Simulation summary

Within DFT-PBEsol, SrMg2AuGa in I4mm, no. 107 is found to have a bulk elastic modulus of 50 GPa.
Within DFT-HSE06, Ti2SiGe in Pmmm, no. 47 is found to have a bulk elastic modulus of 126 GPa.
Sc6Zn2HgAl3 in Cmmm, no. 65 was studied in PET-OMAD-S (machine-learned potential), where its bulk elastic modulus equals 76 GPa.
Within DFT-HSE06, SrLaZnNbO6 in P1, no. 1 (remark: doubtful) is found to have a bulk elastic modulus of 151 GPa.
Within PET-OMat-S (machine-learned potential), Hg7S4Se3 in R3m, no. 160 is found to have a bulk elastic modulus of 44 GPa.
Within HISS, CrFeF6 in R-3 (remark: not the ground state) is found to have a bulk elastic modulus of 24 GPa.
LuSb2O4Cl in P4/mmm was studied in PET-OMat-S+D3(BJ) (machine-learned potential), where its bulk elastic modulus equals 84 GPa.
Within PET-OMat-S (machine-learned potential), Ta2Nb in P4/nmm is found to have a bulk elastic modulus of 181 GPa.
orthorhombic lead bromide was studied in DFT-PBEsol, where its bulk elastic modulus equals 23 GPa.
Ta3Nb3Pt2 in R32, no. 155 was studied in DFT-PBEsol, where its bulk elastic modulus equals 233 GPa.
CsBaP in P4/nmm, no. 129 was studied in PET-OMat-S+D3(BJ) (machine-learned potential), where its bulk elastic modulus equals 19 GPa.
TaMo7 in Cmmm, no. 65 was studied in DFT-PBEsol, where its bulk elastic modulus equals 272 GPa.
ZrHfO4 in I41/a, no. 88 was studied in DFT-PBEsol, where its bulk elastic modulus equals 197 GPa.
Within HSEsol, Sc3AsS2 in Immm, no. 71 is found to have a bulk elastic modulus of 108 GPa.
AgGaCl3Br in P1, no. 1 was studied in HISS, where its bulk elastic modulus equals 4 GPa.
Within DFT-PBEsol, TaNi2Pb in Fm-3m, no. 225 is found to have a bulk elastic modulus of 183 GPa.
CsNa2Au3Br6 in C2/m was studied in DFT-PBEsol, where its bulk elastic modulus equals 10 GPa.
Within DFT-PBEsol, BaHN in I4mm, no. 107 is found to have a bulk elastic modulus of 51 GPa.
Within MACE-MPA-0 (machine-learned potential), Ti2NbSi3 in P-6m2, no. 187 is found to have a bulk elastic modulus of 122 GPa.
antiperovskite Sr3NBi was studied in PET-OMAD-S (machine-learned potential), where its bulk elastic modulus equals 49 GPa.
HfNb2VC4 in P4/mmm was studied in PET-MAD-S 1.6 (machine-learned potential), where its bulk elastic modulus equals 261 GPa.
Zr5In in Cmmm, no. 65 was studied in DFT-PBEsol, where its bulk elastic modulus equals 102 GPa.
Ta2WN3 in Amm2, no. 38 was studied in SevenNet-0 (machine-learned potential), where its bulk elastic modulus equals 332 GPa.
Within PET-OMAD-S (machine-learned potential), Ir2GaAl in P4/mmm is found to have a bulk elastic modulus of 225 GPa.
Within MACE-MPA-0 (machine-learned potential), Ti2AlSb3 in P-4m2, no. 115 is found to have a bulk elastic modulus of 90 GPa.
Zr3Ag2AuAl3 in P-62m was studied in PET-MAD-S 1.6 (machine-learned potential), where its bulk elastic modulus equals 112 GPa.
Within PET-OMAD-S (machine-learned potential), Zr4Nb3VW4 in P2/m, no. 10 is found to have a bulk elastic modulus of 166 GPa.
Fr2Rb2Cu3AgTe4 in Cm, no. 8 was studied in PET-MAD-S 1.6 (machine-learned potential), where its bulk elastic modulus equals 27 GPa.
ScPt5Al2 in I4/mmm was studied in DFT-PBEsol, where its bulk elastic modulus equals 214 GPa.
CuAl4 in R-3m, no. 166 was studied in PET-OMat-S (machine-learned potential), where its bulk elastic modulus equals 88 GPa.
MgInF6 in Fm-3m, no. 225 was studied in DFT (LDA), where its bulk elastic modulus equals 75 GPa.
NbW2Mo in F-43m, no. 216 was studied in HISS, where its bulk elastic modulus equals 294 GPa.